Computed values

Crystal	Space group	Case	Functional	DOS within ~0.4 eV of E$_{F}$ [states/eV per atom]
cubic ZrN	-	O$_{i}^{×}$, 32-atom cell	DFT (PBEsol)	0.329
Ta$_{3}$WMo$_{2}$	Amm2	Va$_{Ta}^{×}$ (next to 2 Mo, 4 Ta and 2 W), 36-atom cell	DFT (PBEsol)	0.737
TaSn$_{2}$S$_{5}$Se	-	2D form	DFT (PBEsol)	0.201
CdGeN$_{2}$	R3m	In$_{Cd}$, 1 in 7	DFT (PBE)	0.079